DFT results

At the transition-state theory on optB88-vdW//r²SCAN+rVV10 level, the reaction [C4H9S]* + Hf(MeCp)2Me2 → Me* + [C4H9S]Hf(MeCp)2Me (Hf(MeCp)2Me2 = dimethylbis(methylcyclopentadienyl)hafnium) at a full inhibitor layer of butanethiol (bound by BuSH → C4H9S* + ½ H2; 5.7 per nm²) on bare Ru(0001) (1.57 nm² cell, gas at 10 Pa) (remark: not checked against measurements; a structure isn't fully relaxed; an inhibitor lifts off the surface, over an unknown barrier; from a constrained structure, not a true saddle; with estimated vibrations) shows an Arrhenius parameter Ea for the rate constant from the adsorbed state at 250 °C of 3.42 eV, a log10 of the rate constant from the adsorbed state in s⁻¹ at 250 °C of -21.8 and a decadic logarithm of the reaction probability per incident molecule at 250 °C of -33.5.

According to transition-state theory on optB88-vdW//r²SCAN+rVV10, the reaction [C6H5N]H* + AlH3(NMe3) → [C6H5N]AlH2(NMe3)* + H2 (AlH3(NMe3) = trihydrido(trimethylamine)aluminium) at a full inhibitor layer of aniline (bound by aniline → C6H6N* + ½ H2; 5.4 per nm²) on clean (111) facet of Cu (surface cell area 1.48 nm², p = 10 Pa) (remark: not checked against measurements; from a constrained structure, not a true saddle; with estimated vibrations) has a log10 of the rate constant from the adsorbed state in s⁻¹ at 250 °C of -32.1.

At the transition-state theory on r²SCAN+rVV10 level, the reaction O-H* + Ru(EtCp)2 → O-Ru(EtCp)* + EtCpH (Ru(EtCp)2 = bis(ethylcyclopentadienyl)ruthenium) on hydroxylated rutile SnO2(110), with 4.7 terminal OH and 4.7 bridging OH per nm² (1.29 nm² cell, gas at 10 Pa) (remark: this method missed its lab check on sticking probabilities; sensitive to the slab's thickness) shows a decadic logarithm of the reaction probability per incident molecule at 250 °C of -16.3.

According to transition-state theory on r²SCAN+rVV10, the reaction Si-H* + Hf(MeCp)2Me(OMe) → Si-OMe* + HfH(MeCp)2Me (Hf(MeCp)2Me(OMe) = methoxo(methyl)bis(methylcyclopentadienyl)hafnium) on (101)-oriented α-cristobalite SiO2 with surface Si–H species at an areal density of 4.9 nm⁻² (surface cell area 1.63 nm², p = 10 Pa) (remark: this method missed its lab check on sticking probabilities; a lower path may exist) has an Arrhenius parameter Ea for the rate constant from the adsorbed state at 250 °C of 1.11 eV, a log10 A (s⁻¹), reaction from the adsorbed state, 250 °C of 10.0, a log10 of the rate constant from the adsorbed state in s⁻¹ at 250 °C of -0.7, a log10 of the reverse rate constant in s⁻¹ at 250 °C of 3.0 and a decadic logarithm of the reaction probability per incident molecule at 250 °C of -14.1.